DFT results

r2SCAN+D3 gives europium hexaboride (EuB₆) [Pm3̄m, no. 221] an incompressibility of 161 GPa. As measured, EuB6 (Pm-3m) has a bulk modulus of 167 GPa (200 K, from elastic constants).